We ran GGA-PBE on AuCuSn2 [P3m1] (ε_biax = -3.6% in the (0001) plane, all other strains zero) and found that its N(E) within ~0.4 eV of E_F is 0.327 states/eV per atom, its E_strain is 35.08 meV per atom and its direction-averaged in-plane stress σ_ip (positive for tension) is -7.885 GPa.

We ran GGA-PBE on Si6CGe5 [P3m1] (ε_biax = +0.8% in the (0001) plane) and found that its N(E) within ~0.4 eV of E_F is 0.080 states/eV per atom, its E_strain is 1.361 meV per atom and its direction-averaged in-plane stress σ_ip (positive for tension) is 1.429 GPa.

When Sc2Ge3Te6 [R3m] (ε_biax = +2% in the (0001) plane, all other strains zero) is calculated with rVV10, the N(E) within ~0.4 eV of E_F is 0.267 states/eV per atom.

When Ga3B3N5P [P3m1] is calculated with PBE+D3(BJ) (remark: doubtful), the N(E) within ~0.4 eV of E_F is 0.123 states/eV per atom.

We ran WC on TaNbN2 [P3m1] and found that its N(E) within ~0.4 eV of E_F is 0.192 states/eV per atom.

We ran DFT-LDA on Ca3Cu2O4Cl2 [I4/mmm] (ε_[001] = +1.2%, uniaxial) and found that its N(E) within ~0.4 eV of E_F is 0.141 states/eV per atom.

We ran DFT-LDA on arsenopyrite-type CoSb2 (ε_[100] = +2.4%, uniaxial) and found that its N(E) within ~0.4 eV of E_F is 0.291 states/eV per atom.

We ran GGA-PBE on Au2Pd2SnSb [Pmm2] and found that its N(E) within ~0.4 eV of E_F is 0.503 states/eV per atom.

When Sc5Sn3 [P63/mcm] (on the lattice of Ti5Sn3) is calculated with MS2, the N(E) within ~0.4 eV of E_F is 0.673 states/eV per atom.

When Ta2NbC3 [P-6m2] (-3% uniaxial strain along [0001], other dimensions held) is calculated with WC, the N(E) within ~0.4 eV of E_F is 0.407 states/eV per atom.

We ran revTPSS on Y3Ni6Si2 [Im-3m] (remark: doubtful: the average over energy may be far from the value at the Fermi level itself, and can even change the other way) and found that its N(E) within ~0.4 eV of E_F is 0.756 states/eV per atom.

We ran GGA-PBE on Hf4AuCuAl6 [C2/m] (ε_biax = +1% in the (001) plane) and found that its N(E) within ~0.4 eV of E_F is 0.645 states/eV per atom.

When W2MoS9 [Cmmm] (0.5 GPa) is calculated with GFN1-xTB (tight binding), the N(E) within ~0.4 eV of E_F is 0.507 states/eV per atom.

When In2Ga [Fmmm] (Fmmm atomic arrangement) is calculated with DFT-LDA, the N(E) within ~0.4 eV of E_F is 0.415 states/eV per atom.

We ran r²SCAN on Hf2W5N7 [C2/m] (in the unit cell of Hf2Nb5N7) and found that its N(E) within ~0.4 eV of E_F is 0.257 states/eV per atom.

We ran rev-vdW-DF2 on WMo2ReS8 [Imm2] (ε_biax = +0.8% in the (010) plane) and found that its N(E) within ~0.4 eV of E_F is 0.243 states/eV per atom.

When Mo3ReS8 [Pmm2] (ε_[001] = -0.5%, uniaxial) is calculated with PBE+D3(BJ), the N(E) within ~0.4 eV of E_F is 0.243 states/eV per atom, the E_strain is 0.246 meV per atom and the uniaxial stress (+ tensile, − compressive) is -0.867 GPa.

When Si2GeSn [Cm] is calculated with r2SCAN+rVV10, the N(E) within ~0.4 eV of E_F is 0.099 states/eV per atom.

We ran DFT-LDA on Mn2Fe3Ni7 [Fmmm] (ε_biax = -0.5% in the (001) plane) and found that its N(E) within ~0.4 eV of E_F is 1.250 states/eV per atom, its spin polarisation of the electronic states near the Fermi level is -0.07 % and its maximum atom-resolved spin moment is 2.512 Bohr magnetons.

We ran GFN1-xTB (tight binding) on NbSi7C8 [P3m1] (ε_biax = -1.5% in the (0001) plane) and found that its N(E) within ~0.4 eV of E_F is 0.191 states/eV per atom.

We ran optB88-vdW on PbSiGe2 [P3m1] and found that its N(E) within ~0.4 eV of E_F is 0.177 states/eV per atom.

When Ba8Pb2AsP [Amm2] is calculated with GGA-PBE, the N(E) within ~0.4 eV of E_F is 0.648 states/eV per atom.

When Ta2ZrCN2 [Cm] (in the unit cell of Ta2NbCN2) is calculated with PW91, the N(E) within ~0.4 eV of E_F is 0.402 states/eV per atom.

We ran DFT-LDA on CoNi3Si8 [C2/m] (ε_[010] = +1%, uniaxial) and found that its N(E) within ~0.4 eV of E_F is 0.203 states/eV per atom.

When Hf2ZrNbO8 [P-4m2] is calculated with rev-vdW-DF2 (remark: doubtful), the N(E) within ~0.4 eV of E_F is 0.260 states/eV per atom.

When ordered PtS0.75Se1.25 [P3m1] is calculated with GGA-PBE, the N(E) within ~0.4 eV of E_F is 0.205 states/eV per atom.

We ran GGA-PBEsol on Mn3Co6Al2Sb [P-3m1] and found that its N(E) within ~0.4 eV of E_F is 0.491 states/eV per atom and its maximum atom-resolved spin moment is 3.025 Bohr magnetons.

We ran r²SCAN on Co3Pt2Si10 [C2/m] and found that its N(E) within ~0.4 eV of E_F is 0.212 states/eV per atom.

When WSe3 [P6/mmm] is calculated with LAK, the N(E) within ~0.4 eV of E_F is 0.665 states/eV per atom.

We ran AM05 on Nb3WSi2 [C2] and found that its N(E) within ~0.4 eV of E_F is 0.717 states/eV per atom.

When Ti2SnMoS8 [C2/m] (under +1.8% shear between [010] and [100]) is calculated with GFN1-xTB (tight binding), the N(E) within ~0.4 eV of E_F is 0.604 states/eV per atom, the E_strain is 0.527 meV per atom and the shear stress component is 0.495 GPa.

We ran DFT-LDA on an atomically thin sheet of AgF2 and found that its N(E) within ~0.4 eV of E_F is 0.681 states/eV per atom.